{"formula": "YPt3H", "sg": "P63/mmc", "xc": "DFT-PBEsol", "mass per unit volume [g/cm3]": 15.67, "DOS(E_F) [per eV per atom]": 0.21}
{"formula": "PtPo2", "sg": "P-3m1, No. 164", "xc": "r2SCAN+rVV10", "mass per unit volume [g/cm3]": 12.28, "cohesive energy of the solid [eV/atom]": 3.96, "DOS(E_F) [per eV per atom]": 0.429}
{"formula": "Zr3Ti3MoSb2", "sg": "P-62m, No. 189", "xc": "DFT-r2SCAN", "mass per unit volume [g/cm3]": 6.93, "cohesive energy of the solid [eV/atom]": 5.12, "DOS(E_F) [per eV per atom]": 0.751}
{"formula": "KBa3F6", "sg": "R-3m", "xc": "rev-vdW-DF2", "mass per unit volume [g/cm3]": 3.96, "energy above the convex hull of competing phases [meV per atom]": 49, "DOS(E_F) [per eV per atom]": 0.09}